Relaxed structures from a DFT study of these cases, among others:
- the reaction OH(surface) + HCl(g) → Cl(surface) + H2O(g) on α-cristobalite SiO2(101) with 4.9 single silanols per nm², after replacing 0.6 OH per nm² by Cl
- the reaction OH(surface) + 1/2 Cl2(g) → Cl(surface) + 1/2 O2(g) + 1/2 H2(g) on α-cristobalite SiO2(101) with 4.9 single silanols per nm², after replacing 0.6 OH per nm² by Cl
- the reaction OH(surface) + HCl(g) → Cl(surface) + H2O(g) on α-cristobalite SiO2(101) with 4.9 single silanols per nm², after replacing 1.2 OH per nm² by Cl
- the reaction OH(surface) + 1/2 Cl2(g) → Cl(surface) + 1/2 O2(g) + 1/2 H2(g) on α-cristobalite SiO2(101) with 4.9 single silanols per nm², after replacing 1.2 OH per nm² by Cl
- the reaction OH(surface) + HCl(g) → Cl(surface) + H2O(g) on α-cristobalite SiO2(101) with 4.9 single silanols per nm², after replacing 2.5 OH per nm² by Cl
- the reaction OH(surface) + 1/2 Cl2(g) → Cl(surface) + 1/2 O2(g) + 1/2 H2(g) on α-cristobalite SiO2(101) with 4.9 single silanols per nm², after replacing 2.5 OH per nm² by Cl
- the reaction OH(surface) + HCl(g) → Cl(surface) + H2O(g) on α-cristobalite SiO2(101) with 4.9 single silanols per nm², after replacing 3.7 OH per nm² by Cl
- the reaction OH(surface) + 1/2 Cl2(g) → Cl(surface) + 1/2 O2(g) + 1/2 H2(g) on α-cristobalite SiO2(101) with 4.9 single silanols per nm², after replacing 3.7 OH per nm² by Cl

They can include metastable forms and reference structures, such as a clean host or a free molecule. Learned potentials proposed many of the starting structures, and made any amorphous part.

The surface at one coverage (ClH15O63Si32), relaxed in r2SCAN+rVV10 with the first 40 atoms held:
111
Lattice="12.8567 0 0 -2.0524 12.6918 0 0 0 28" pbc="T T F"
H 7.08 2.814 2
H 3.353 5.987 2
H -0.375 9.16 2
H 8.755 12.333 2
H 1.73 0.184 2.474
H 10.859 3.357 2.474
H 7.132 6.53 2.474
H 3.405 9.703 2.474
O 5.86 1.102 3.332
O 2.133 4.275 3.332
O 11.262 7.448 3.332
O 7.535 10.621 3.332
Si 6.589 2.542 3.355
Si 2.862 5.715 3.355
Si -0.866 8.888 3.355
Si 8.264 12.061 3.355
Si 2.254 0.295 3.843
O 9.267 0.518 3.773
Si 11.383 3.467 3.843
O 5.539 3.691 3.773
Si 7.656 6.64 3.843
O 1.812 6.864 3.773
Si 3.929 9.813 3.843
O 10.941 10.037 3.773
O 0 2.816 3.898
O 9.129 5.989 3.898
O 5.402 9.162 3.898
O 1.675 12.335 3.898
Si 5.232 0.017 4.345
O 2.383 1.84 4.29
Si 1.505 3.19 4.345
O 11.512 5.013 4.29
Si 10.634 6.363 4.345
O 7.785 8.186 4.29
Si 6.907 9.536 4.345
O 4.058 11.358 4.29
O 7.806 2.577 4.414
O 4.078 5.75 4.414
O 0.351 8.923 4.414
O 9.481 12.096 4.414
Si 1.645 8.064 4.848
Si 9.106 1.72 4.853
O 10.408 2.675 4.862
Si 5.376 4.891 4.852
O 6.677 5.849 4.864
O 2.955 9.012 4.866
Si 10.783 11.239 4.852
O -0.774 12.195 4.862
O 5.263 0.661 5.822
O 1.544 3.842 5.817
O 10.653 7.01 5.821
O 6.914 10.136 5.847
O 5.181 4.31 6.348
O 1.398 7.487 6.335
O 8.925 1.151 6.355
O 10.61 10.669 6.351
O 0.098 2.159 7.207
O 9.201 5.35 7.235
O 1.823 11.638 7.237
Si 4.612 0.389 7.267
Si 0.875 3.578 7.255
Si 9.996 6.763 7.27
Si 6.304 9.924 7.325
O 5.486 8.519 7.358
O 3.563 1.568 7.611
O -0.151 4.772 7.597
O 8.989 7.972 7.625
O 5.301 11.143 7.666
Si 9.425 1.372 7.881
Si 5.667 4.486 7.882
Si 1.913 7.655 7.857
Si -1.747 10.885 7.879
O 3.385 6.996 7.981
O 10.894 0.752 8.112
O 7.147 3.894 8.098
O -0.275 10.267 8.106
O 9.543 2.939 8.252
O 5.767 6.054 8.283
O 2.081 9.209 8.265
O -1.624 12.452 8.251
O 5.778 0.44 8.385
Si 12.441 1.129 8.356
O 2.038 3.587 8.381
Si 8.684 4.302 8.364
O 11.167 6.762 8.383
Si 4.893 7.4 8.355
O 7.475 9.929 8.434
Si 1.276 10.607 8.37
Si 3.343 2.705 8.747
O 8.38 0.602 8.846
O 4.629 3.684 8.828
Si -0.386 5.885 8.752
O 0.895 6.874 8.838
Si 8.821 9.09 8.794
O 10.061 10.124 8.833
Si 5.055 12.3 8.775
O -0.2 1.834 9.811
O 8.846 4.989 9.831
O 1.5 11.288 9.833
H 0.694 1.774 10.174
O 2.981 2.001 10.169
H 9.74 5.02 10.195
O -0.733 5.156 10.162
H 2.395 11.233 10.193
O 4.691 11.654 10.223
H -0.406 4.259 10.295
H 8.444 7.481 10.302
Cl 4.98 8.121 10.265
O 8.706 8.405 10.25
H 3.372 1.141 10.355
H 5.278 10.986 10.585

The surface at one coverage (Cl2H14O62Si32), relaxed in r2SCAN+rVV10 with the first 40 atoms held:
110
Lattice="12.8567 0 0 -2.0524 12.6918 0 0 0 28" pbc="T T F"
H 7.08 2.814 2
H 3.353 5.987 2
H -0.375 9.16 2
H 8.755 12.333 2
H 1.73 0.184 2.474
H 10.859 3.357 2.474
H 7.132 6.53 2.474
H 3.405 9.703 2.474
O 5.86 1.102 3.332
O 2.133 4.275 3.332
O 11.262 7.448 3.332
O 7.535 10.621 3.332
Si 6.589 2.542 3.355
Si 2.862 5.715 3.355
Si -0.866 8.888 3.355
Si 8.264 12.061 3.355
Si 2.254 0.295 3.843
O 9.267 0.518 3.773
Si 11.383 3.467 3.843
O 5.539 3.691 3.773
Si 7.656 6.64 3.843
O 1.812 6.864 3.773
Si 3.929 9.813 3.843
O 10.941 10.037 3.773
O 0 2.816 3.898
O 9.129 5.989 3.898
O 5.402 9.162 3.898
O 1.675 12.335 3.898
Si 5.232 0.017 4.345
O 2.383 1.84 4.29
Si 1.505 3.19 4.345
O 11.512 5.013 4.29
Si 10.634 6.363 4.345
O 7.785 8.186 4.29
Si 6.907 9.536 4.345
O 4.058 11.358 4.29
O 7.806 2.577 4.414
O 4.078 5.75 4.414
O 0.351 8.923 4.414
O 9.481 12.096 4.414
Si 9.11 1.722 4.847
Si 10.775 11.237 4.847
O 10.409 2.678 4.862
Si 5.378 4.892 4.851
O 6.679 5.849 4.862
Si 1.649 8.063 4.853
O 2.951 9.022 4.865
O -0.772 12.186 4.867
O 5.242 0.617 5.848
O 1.542 3.841 5.818
O 10.677 7.022 5.814
O 6.908 10.167 5.832
O 8.948 1.152 6.349
O 5.203 4.294 6.342
O 1.45 7.485 6.349
O 10.525 10.663 6.334
O 0.176 2.119 7.234
O 9.217 5.355 7.198
Si 4.633 0.406 7.325
Si 0.899 3.567 7.266
Si 10.009 6.765 7.253
O 5.479 8.551 7.329
Si 6.29 9.947 7.305
O 1.801 11.677 7.376
O -0.159 4.735 7.615
O 8.993 7.964 7.602
O 3.62 1.611 7.675
O 5.309 11.184 7.664
Si 11.066 10.828 7.847
Si 9.476 1.395 7.861
Si 5.713 4.527 7.864
Si 1.95 7.645 7.882
O -0.318 10.165 7.939
O 10.935 0.758 8.1
O 7.184 3.905 8.098
O 3.425 7.034 8.071
O 9.601 2.963 8.219
O 5.832 6.097 8.201
Si 8.724 4.312 8.342
O 2.053 9.21 8.295
O -1.617 12.381 8.253
O 5.818 0.446 8.43
Si 12.489 1.087 8.367
O 2.069 3.624 8.38
O 11.173 6.758 8.377
Si 4.954 7.441 8.396
O 7.481 9.965 8.395
Si 1.182 10.556 8.358
Si -0.381 5.876 8.748
O 8.42 0.659 8.835
Si 3.39 2.782 8.776
O 4.674 3.758 8.838
O 0.909 6.848 8.829
Si 8.776 9.073 8.766
O 10.064 10.053 8.846
Si 5.123 12.333 8.785
O -0.147 1.763 9.831
O 8.933 5.004 9.803
O 5.055 7.994 9.909
H 0.75 1.716 10.19
O 3.018 2.147 10.228
H 9.83 4.953 10.162
O -0.754 5.177 10.169
O 8.443 8.35 10.179
H 8.723 7.435 10.294
H 5.92 8.23 10.26
Cl 1.199 11.285 10.265
H -0.349 4.327 10.371
H 3.595 1.471 10.593
Cl 4.936 11.509 10.624

The surface at one coverage (Cl2H14O62Si32), relaxed in r2SCAN+rVV10 with the first 40 atoms held:
110
Lattice="12.8567 0 0 -2.0524 12.6918 0 0 0 28" pbc="T T F"
H 7.08 2.814 2
H 3.353 5.987 2
H -0.375 9.16 2
H 8.755 12.333 2
H 1.73 0.184 2.474
H 10.859 3.357 2.474
H 7.132 6.53 2.474
H 3.405 9.703 2.474
O 5.86 1.102 3.332
O 2.133 4.275 3.332
O 11.262 7.448 3.332
O 7.535 10.621 3.332
Si 6.589 2.542 3.355
Si 2.862 5.715 3.355
Si -0.866 8.888 3.355
Si 8.264 12.061 3.355
Si 2.254 0.295 3.843
O 9.267 0.518 3.773
Si 11.383 3.467 3.843
O 5.539 3.691 3.773
Si 7.656 6.64 3.843
O 1.812 6.864 3.773
Si 3.929 9.813 3.843
O 10.941 10.037 3.773
O 0 2.816 3.898
O 9.129 5.989 3.898
O 5.402 9.162 3.898
O 1.675 12.335 3.898
Si 5.232 0.017 4.345
O 2.383 1.84 4.29
Si 1.505 3.19 4.345
O 11.512 5.013 4.29
Si 10.634 6.363 4.345
O 7.785 8.186 4.29
Si 6.907 9.536 4.345
O 4.058 11.358 4.29
O 7.806 2.577 4.414
O 4.078 5.75 4.414
O 0.351 8.923 4.414
O 9.481 12.096 4.414
Si 5.374 4.893 4.847
Si 10.776 11.239 4.847
Si 9.107 1.719 4.85
O 10.406 2.679 4.864
O 6.683 5.84 4.865
Si 1.652 8.065 4.85
O 2.951 9.025 4.864
O -0.772 12.187 4.865
O 5.256 0.626 5.843
O 1.537 3.842 5.817
O 10.659 6.972 5.843
O 6.939 10.188 5.817
O 8.932 1.137 6.345
O 5.142 4.319 6.338
O 1.478 7.483 6.345
O 10.545 10.665 6.338
O 0.167 2.123 7.228
O 5.569 8.469 7.228
Si 4.664 0.396 7.324
Si 0.907 3.563 7.272
O 9.257 5.333 7.339
Si 10.066 6.741 7.324
Si 6.309 9.909 7.272
O 1.802 11.679 7.339
O -0.136 4.737 7.644
O 5.266 11.083 7.644
O 3.651 1.597 7.684
O 9.053 7.943 7.684
Si 5.691 4.498 7.848
Si 11.094 10.845 7.848
Si 9.453 1.316 7.868
Si 1.998 7.662 7.868
O 7.158 3.823 7.954
O -0.297 10.17 7.954
O 10.936 0.718 8.062
O 3.481 7.064 8.063
O 5.863 6.053 8.249
O -1.592 12.399 8.25
O 9.557 2.885 8.264
Si 8.667 4.218 8.339
O 2.102 9.231 8.264
Si 1.213 10.564 8.339
O 5.844 0.393 8.423
Si 12.478 1.086 8.353
O 2.088 3.599 8.373
O 11.246 6.739 8.423
Si 5.023 7.432 8.353
O 7.49 9.945 8.373
O 8.427 0.534 8.828
Si 3.398 2.757 8.788
Si -0.29 5.87 8.8
O 0.972 6.88 8.828
Si 8.801 9.103 8.788
Si 5.112 12.216 8.8
O 4.683 3.738 8.852
O 10.085 10.084 8.852
O -0.214 1.769 9.82
O 5.188 8.114 9.82
H 0.674 1.775 10.199
O 3.023 2.123 10.235
H 6.077 8.12 10.199
O 8.425 8.47 10.236
H -0.592 4.258 10.321
Cl 8.739 4.936 10.251
O -0.433 5.205 10.261
H 4.813 10.603 10.322
Cl 1.285 11.283 10.251
O 4.969 11.551 10.261
H 3.574 1.416 10.582
H 8.978 7.765 10.584

The surface at one coverage (Cl4H12O60Si32), relaxed in r2SCAN+rVV10 with the first 40 atoms held:
108
Lattice="12.8567 0 0 -2.0524 12.6918 0 0 0 28" pbc="T T F"
H 7.08 2.814 2
H 3.353 5.987 2
H -0.375 9.16 2
H 8.755 12.333 2
H 1.73 0.184 2.474
H 10.859 3.357 2.474
H 7.132 6.53 2.474
H 3.405 9.703 2.474
O 5.86 1.102 3.332
O 2.133 4.275 3.332
O 11.262 7.448 3.332
O 7.535 10.621 3.332
Si 6.589 2.542 3.355
Si 2.862 5.715 3.355
Si -0.866 8.888 3.355
Si 8.264 12.061 3.355
Si 2.254 0.295 3.843
O 9.267 0.518 3.773
Si 11.383 3.467 3.843
O 5.539 3.691 3.773
Si 7.656 6.64 3.843
O 1.812 6.864 3.773
Si 3.929 9.813 3.843
O 10.941 10.037 3.773
O 0 2.816 3.898
O 9.129 5.989 3.898
O 5.402 9.162 3.898
O 1.675 12.335 3.898
Si 5.232 0.017 4.345
O 2.383 1.84 4.29
Si 1.505 3.19 4.345
O 11.512 5.013 4.29
Si 10.634 6.363 4.345
O 7.785 8.186 4.29
Si 6.907 9.536 4.345
O 4.058 11.358 4.29
O 7.806 2.577 4.414
O 4.078 5.75 4.414
O 0.351 8.923 4.414
O 9.481 12.096 4.414
Si 9.107 1.72 4.847
Si 5.374 4.891 4.847
Si 1.652 8.066 4.847
Si 10.776 11.237 4.847
O 10.406 2.678 4.864
O 6.681 5.842 4.865
O 2.952 9.024 4.864
O -0.773 12.188 4.865
O 5.251 0.631 5.842
O 1.547 3.84 5.818
O 10.653 6.977 5.842
O 6.949 10.185 5.819
O 8.933 1.138 6.343
O 5.145 4.304 6.331
O 1.477 7.484 6.343
O 10.548 10.65 6.331
Si 4.676 0.401 7.333
O 0.195 2.141 7.276
Si 0.966 3.561 7.292
Si 10.078 6.747 7.333
O 5.598 8.486 7.277
Si 6.369 9.906 7.292
O 9.31 5.322 7.361
O 1.856 11.666 7.36
O 3.661 1.586 7.719
O -0.078 4.741 7.668
O 9.064 7.933 7.719
O 5.325 11.086 7.669
Si 9.508 1.314 7.846
Si 5.737 4.471 7.827
Si 2.053 7.66 7.845
Si -1.716 10.817 7.826
O 7.207 3.794 7.879
O -0.247 10.14 7.879
O 10.982 0.688 7.998
O 3.526 7.032 7.994
O 5.913 6.028 8.219
O -1.54 12.374 8.217
Si 12.52 1.046 8.349
O 9.614 2.875 8.263
Si 8.696 4.198 8.339
Si 5.064 7.391 8.349
O 2.16 9.22 8.263
Si 1.242 10.544 8.339
O 5.896 0.412 8.399
O 2.155 3.605 8.373
O 11.298 6.758 8.399
O 7.556 9.95 8.375
O 8.496 0.532 8.833
Si 3.458 2.757 8.834
Si -0.241 5.912 8.766
O 1.042 6.878 8.833
Si 8.862 9.103 8.834
Si 5.161 12.258 8.766
O 4.756 3.718 8.854
O 10.158 10.066 8.854
O -0.086 1.582 9.861
O 5.309 7.928 9.861
H 12.429 2.445 10.121
H 4.972 8.793 10.119
Cl 8.678 4.897 10.245
Cl 1.224 11.243 10.244
O 3.262 2.177 10.322
O 8.669 8.524 10.323
H 2.421 1.755 10.523
H 7.831 8.096 10.525
Cl -0.459 5.051 10.601
Cl 4.943 11.398 10.601

The surface at one coverage (Cl6H10O58Si32), relaxed in r2SCAN+rVV10 with the first 40 atoms held:
106
Lattice="12.8567 0 0 -2.0524 12.6918 0 0 0 28" pbc="T T F"
H 7.08 2.814 2
H 3.353 5.987 2
H -0.375 9.16 2
H 8.755 12.333 2
H 1.73 0.184 2.474
H 10.859 3.357 2.474
H 7.132 6.53 2.474
H 3.405 9.703 2.474
O 5.86 1.102 3.332
O 2.133 4.275 3.332
O 11.262 7.448 3.332
O 7.535 10.621 3.332
Si 6.589 2.542 3.355
Si 2.862 5.715 3.355
Si -0.866 8.888 3.355
Si 8.264 12.061 3.355
Si 2.254 0.295 3.843
O 9.267 0.518 3.773
Si 11.383 3.467 3.843
O 5.539 3.691 3.773
Si 7.656 6.64 3.843
O 1.812 6.864 3.773
Si 3.929 9.813 3.843
O 10.941 10.037 3.773
O 0 2.816 3.898
O 9.129 5.989 3.898
O 5.402 9.162 3.898
O 1.675 12.335 3.898
Si 5.232 0.017 4.345
O 2.383 1.84 4.29
Si 1.505 3.19 4.345
O 11.512 5.013 4.29
Si 10.634 6.363 4.345
O 7.785 8.186 4.29
Si 6.907 9.536 4.345
O 4.058 11.358 4.29
O 7.806 2.577 4.414
O 4.078 5.75 4.414
O 0.351 8.923 4.414
O 9.481 12.096 4.414
Si 9.105 1.72 4.845
Si 5.375 4.89 4.843
Si 1.651 8.066 4.844
Si 10.777 11.236 4.843
O 10.408 2.676 4.864
O 6.679 5.845 4.865
O 2.953 9.022 4.864
O -0.776 12.191 4.865
O 5.262 0.65 5.831
O 1.534 3.827 5.83
O 10.665 6.996 5.831
O 6.936 10.173 5.829
O 8.928 1.129 6.335
O 5.161 4.278 6.318
O 1.474 7.475 6.335
O 10.563 10.624 6.318
Si 4.732 0.417 7.337
Si 1.023 3.586 7.339
Si 10.133 6.763 7.336
Si 6.425 9.933 7.339
O 0.271 2.153 7.376
O 9.391 5.326 7.371
O 5.672 8.5 7.376
O 1.937 11.673 7.373
O 3.7 1.583 7.742
O -0.017 4.752 7.748
O 9.101 7.928 7.742
O 5.385 11.099 7.747
Si 9.547 1.31 7.818
O 7.286 3.788 7.809
Si 5.808 4.442 7.789
Si 2.092 7.656 7.818
O -0.169 10.134 7.808
Si -1.647 10.788 7.789
O 11.021 0.652 7.897
O 3.566 6.998 7.898
O 9.691 2.87 8.217
O 5.975 6.011 8.152
O 2.237 9.215 8.218
O -1.48 12.356 8.154
Si 12.538 0.991 8.317
Si 8.765 4.184 8.315
Si 5.083 7.337 8.317
Si 1.311 10.53 8.315
O 5.974 0.466 8.369
O 2.252 3.639 8.374
O 11.375 6.81 8.369
O 7.654 9.985 8.374
O 8.569 0.554 8.848
Si 3.538 2.769 8.844
O 4.856 3.704 8.85
Si -0.191 5.955 8.816
O 1.114 6.9 8.847
Si 8.94 9.114 8.844
O 10.259 10.048 8.85
Si 5.212 12.302 8.816
Cl 8.692 4.844 10.231
Cl 1.236 11.189 10.232
Cl -0.216 1.582 10.263
O 3.371 2.218 10.346
Cl 5.188 7.927 10.264
O 8.772 8.563 10.346
H 2.552 1.78 10.591
H 7.947 8.136 10.592
Cl -0.457 5.232 10.68
Cl 4.944 11.578 10.68

The surface at one coverage (Cl8H8O56Si32), relaxed in r2SCAN+rVV10 with the first 40 atoms held:
104
Lattice="12.8567 0 0 -2.0524 12.6918 0 0 0 28" pbc="T T F"
H 7.08 2.814 2
H 3.353 5.987 2
H -0.375 9.16 2
H 8.755 12.333 2
H 1.73 0.184 2.474
H 10.859 3.357 2.474
H 7.132 6.53 2.474
H 3.405 9.703 2.474
O 5.86 1.102 3.332
O 2.133 4.275 3.332
O 11.262 7.448 3.332
O 7.535 10.621 3.332
Si 6.589 2.542 3.355
Si 2.862 5.715 3.355
Si -0.866 8.888 3.355
Si 8.264 12.061 3.355
Si 2.254 0.295 3.843
O 9.267 0.518 3.773
Si 11.383 3.467 3.843
O 5.539 3.691 3.773
Si 7.656 6.64 3.843
O 1.812 6.864 3.773
Si 3.929 9.813 3.843
O 10.941 10.037 3.773
O 0 2.816 3.898
O 9.129 5.989 3.898
O 5.402 9.162 3.898
O 1.675 12.335 3.898
Si 5.232 0.017 4.345
O 2.383 1.84 4.29
Si 1.505 3.19 4.345
O 11.512 5.013 4.29
Si 10.634 6.363 4.345
O 7.785 8.186 4.29
Si 6.907 9.536 4.345
O 4.058 11.358 4.29
O 7.806 2.577 4.414
O 4.078 5.75 4.414
O 0.351 8.923 4.414
O 9.481 12.096 4.414
Si 9.103 1.718 4.842
Si 5.376 4.891 4.842
Si 1.648 8.064 4.842
Si 10.778 11.237 4.842
O 10.407 2.674 4.865
O 6.68 5.847 4.865
O 2.952 9.02 4.865
O -0.775 12.193 4.865
O 5.267 0.647 5.834
O 1.54 3.82 5.834
O 10.669 6.993 5.834
O 6.942 10.166 5.834
O 8.905 1.114 6.323
O 5.178 4.287 6.324
O 1.45 7.46 6.323
O 10.58 10.633 6.324
Si 4.775 0.399 7.35
Si 1.048 3.572 7.35
Si 10.178 6.745 7.35
Si 6.45 9.918 7.35
O 0.315 2.136 7.4
O 9.444 5.309 7.4
O 5.717 8.482 7.4
O 1.989 11.655 7.4
O 11.05 0.62 7.787
Si 9.576 1.28 7.785
O 3.737 1.558 7.775
O 7.323 3.793 7.787
Si 5.848 4.453 7.785
O 0.009 4.73 7.775
O 3.595 6.966 7.787
Si 2.121 7.626 7.785
O 9.138 7.903 7.775
O -0.132 10.139 7.787
Si -1.606 10.799 7.785
O 5.411 11.076 7.775
O 9.726 2.838 8.181
O 5.999 6.011 8.181
O 2.272 9.184 8.181
O -1.456 12.357 8.182
Si 12.533 0.979 8.318
Si 8.805 4.152 8.318
Si 5.078 7.325 8.318
Si 1.351 10.498 8.319
O 6.028 0.468 8.366
O 2.301 3.642 8.366
O 11.43 6.814 8.366
O 7.703 9.987 8.366
O 8.628 0.524 8.844
Si 3.58 2.774 8.83
O 4.901 3.697 8.845
Si -0.147 5.947 8.83
O 1.173 6.87 8.844
Si 8.982 9.12 8.83
O 10.303 10.043 8.844
Si 5.255 12.293 8.831
Cl 12.455 1.568 10.25
Cl 8.729 4.741 10.25
Cl 5.001 7.914 10.25
Cl 1.275 11.087 10.251
Cl 3.302 2.081 10.702
Cl -0.425 5.255 10.702
Cl 8.704 8.427 10.702
Cl 4.977 11.6 10.702
